Calculated properties

Q: What does ωB97M-V without VV10//ωB97X-D3(BJ) give for gaseous BH3(thf) (name: trihydrido(tetrahydrofuran)boron)?
A: The dipole moment is 5.51 D.

Task: estimate the PBE0-D3(BJ) result for gaseous SeCl(NCO).
Answer: dipole moment 1.65 D, HOMO energy, E_HOMO -6.94 eV, calculated HOMO/LUMO gap, ΔE_H-L 4.27 eV, vibrational zero-point energy 37.6 kJ/mol, S° at T = 298 K 346 J/(mol K) and ω of the strongest IR band (harmonic) 2338 cm^-1

Q: What does scalar-relativistic r²SCAN give for the isolated neutral F–Rh diatomic system (lowest state identified, negative values mean the rhodium end is negative)?
A: The dipole moment function μ(R) at R = 1.1 Å is -2.70 D, the dipole moment function μ(R) at R = 1.2 Å is -1.69 D, the dipole moment function μ(R) at R = 1.3 Å is -0.58 D, the dipole moment function μ(R) at R = 1.4 Å is 0.53 D, the dipole moment function μ(R) at R = 1.5 Å is 1.23 D and the dipole moment function μ(R) at R = 1.6 Å is 2.15 D.

Q: What does PBE0-D3(BJ) give for gaseous CF4?
A: The electric dipole moment is 0.00 D, the HOMO eigenvalue is -12.65 eV, the calculated energy gap between the HOMO and LUMO is 12.66 eV, the E_ZPE is 45.1 kJ/mol and the standard-state entropy at 298 K is 261 J/(mol K).

Task: estimate the ωB97X-D3(BJ) result for gaseous Ir(acac)(CO) (acac: acetylacetonate).
Answer: dipole moment 4.44 D

Q: What does ωB97M-V without VV10//ωB97X-D3(BJ) give for gaseous RhOCl2 (name: dichlorooxorhodium)?
A: The dipole moment is 0.70 D.

Q: What does PBE0-D3(BJ) give for gaseous MoCl(NMe2)4?
A: The dipole moment is 4.58 D, the HOMO energy, E_HOMO is -5.37 eV, the calculated HOMO/LUMO gap, ΔE_H-L is 3.56 eV, the vibrational zero-point energy is 865.7 kJ/mol, the S° at T = 298 K is 635 J/(mol K) and the ω of the strongest IR band (harmonic) is 984 cm^-1.

Q: What does rev-vdW-DF2 give for gaseous Sr(C9H10BN6)2 (C9H10BN6 has SMILES c1cnn([BH-](n2cccn2)n2cccn2)c1) (from the crystal with space group P21/c, 4 formula units per primitive cell)?
A: The dipole moment is 0.01 D and the average length of the Sr–N bonds is 2.615 Å.

Task: estimate the PBE0-D3(BJ) result for gaseous InPhCl2.
Answer: dipole moment 4.34 D, HOMO energy, E_HOMO -7.93 eV, calculated HOMO/LUMO gap, ΔE_H-L 6.06 eV, vibrational zero-point energy 243.2 kJ/mol, S° at T = 298 K 418 J/(mol K) and ω of the strongest IR band (harmonic) 364 cm^-1

Q: What does scalar-relativistic r²SCAN give for the isolated neutral Ti–Pd diatomic system (lowest state identified, negative values mean the palladium end is negative)?
A: The dipole moment function μ(R) at R = 1.2 Å is -3.48 D, the dipole moment function μ(R) at R = 1.3 Å is -0.64 D, the dipole moment function μ(R) at R = 1.4 Å is -0.92 D, the dipole moment function μ(R) at R = 1.5 Å is -1.11 D, the dipole moment function μ(R) at R = 1.6 Å is -1.30 D and the dipole moment function μ(R) at R = 1.8 Å is -1.87 D.

Q: What does scalar-relativistic r²SCAN give for the isolated neutral Rh–Sb diatomic system (lowest state identified, negative values mean the antimony end is negative)?
A: The dipole moment function μ(R) at R = 0.35 Å is -2.03 D, the dipole moment function μ(R) at R = 0.4 Å is -2.67 D, the dipole moment function μ(R) at R = 0.45 Å is -2.72 D, the dipole moment function μ(R) at R = 0.5 Å is -3.33 D, the dipole moment function μ(R) at R = 0.6 Å is 2.28 D and the dipole moment function μ(R) at R = 0.7 Å is 1.47 D.

Q: What does PBE0-D3(BJ) give for gaseous Zr(OMe)4(NH3)?
A: The dipole moment is 1.68 D, the HOMO energy, E_HOMO is -7.11 eV, the calculated HOMO/LUMO gap, ΔE_H-L is 6.71 eV, the vibrational zero-point energy is 531.8 kJ/mol, the S° at T = 298 K is 598 J/(mol K) and the ω of the strongest IR band (harmonic) is 1190 cm^-1.

Task: estimate the ωB97M-V without VV10//ωB97X-D3(BJ) result for gaseous WO2(OH)(OtBu) (name: (tert-butoxo)(hydroxo)dioxotungsten).
Answer: dipole moment 3.99 D

Q: What does ωB97M-V without VV10//ωB97X-D3(BJ) give for gaseous In(O)Me (name: methyloxoindium)?
A: The dipole moment is 6.20 D.

Q: What does PBE0-D3(BJ) give for gaseous SiMe3(NHiPr)?
A: The dipole moment is 0.44 D, the HOMO energy, E_HOMO is -6.34 eV, the calculated HOMO/LUMO gap, ΔE_H-L is 6.08 eV, the vibrational zero-point energy is 580.8 kJ/mol, the S° at T = 298 K is 464 J/(mol K) and the ω of the strongest IR band (harmonic) is 850 cm^-1.

Task: estimate the ωB97M-V without VV10//ωB97X-D3(BJ) result for gaseous Ga(allyl) (name: (allyl)gallium).
Answer: dipole moment 0.40 D